DFT results

## HfSiO4 in I41/amd, vacancy–N defect pair (V_O–N_O), q = +1
DFT (r2SCAN) results
remark: such values missed their lab check
initial-state Si 2p binding-energy shift from the perfect crystal (one atom 1.7 Å from the defect's centre): -0.01 eV
initial-state O 1s binding-energy shift from the perfect crystal (mean over 2 atoms 2.5 Å from the defect's centre, the lower in value of 2 sorts there): -0.04 eV
initial-state O 1s binding-energy shift from the perfect crystal (mean over 2 atoms 2.5 Å from the defect's centre, the higher in value of 2 sorts there): 0.18 eV
initial-state O 1s binding-energy shift from the perfect crystal (one atom 2.9 Å from the defect's centre): 0.53 eV
initial-state O 1s binding-energy shift from the perfect crystal (one atom 3.2 Å from the defect's centre): 0.39 eV
initial-state O 1s binding-energy shift from the perfect crystal (one atom 3.5 Å from the defect's centre): 1.05 eV